Simulation summary

monoclinic HfO2 (P21/c), Al on Hf's site next to La on Hf's site, charge -1, spin 1/2, about C1 symmetry, nucleus: Hf with 7 O at 2.02 to 2.30 Å, 3.59 Å from the atom with the most spin by PBEsol on HSE06 geometries (remark: this charge is never the stable one) -> spin-up minus spin-down electron count in the atom's Voronoi cell 0.001 electrons
amorphous gallium-zinc oxide (1:1 Ga:Zn), O atom (bonded to 2 Ga and 2 Zn; 3.23 Å from the defect) at interstitial H (charge -1; as H on metal; nearest metals Zn at 1.6 Å, Zn at 2.2 Å, Zn at 2.4 Å, Zn at 2.8 Å and Ga at 2.8 Å) by DFT-r2SCAN (remark: not checked against measurements; a learned potential made the glass; usually not the lowest form at this charge; includes a lasting rearrangement of the glass; without the cell's charged background, about 0.2 eV higher per unit of positive charge; with the core hole its sign may differ) -> initial-state O 1s core-level shift (CLS) from the mean O binding energy in the defect-free film 0.52 eV, O 1s BE shift (initial state only, same atom, defective minus pristine) 0.06 eV
unpassivated β-Ga2O3 (010) surface, etch step CH2F2(g) → CH2F (on 1 O) + F (on 2 Ga), with the surface's O-Ga formed (CH2F2 breaking its C-F bond), cell area 1.37 nm² by RPBE//r2SCAN+rVV10 (remark: not checked against measurements; the surface is metastable, as it has a lower form) -> reaction barrier measured from the adsorbed initial state 1.17 eV, saddle-point energy relative to the separated-reactant asymptote 1.18 eV, reverse barrier height 2.58 eV
α-cristobalite SiO2(101) slab bearing 4.9 single silanols (≡Si-OH) per square nanometer of surface, band of the O-H stretch of hydrogen-bonded OH bonded to Si (the lower in wavenumber of 2 such; one mode per cell) at the reacting site after the step Ge-O-H* + Hf(NMe2)4 → Ge-O-Hf(NMe2)3* + HNMe2 (earlier: GeCl4 binds at O-H and loses Cl as HCl, then H2O replaces the grafted group's Cl with OH, releasing HCl (three times)), 1.6 nm² surface cell by rev-vdW-DF2 (remark: not checked against measurements; the product may have lower forms) -> infrared intensity I⊥ (per cell, field perpendicular to the surface plane) 160 km/mol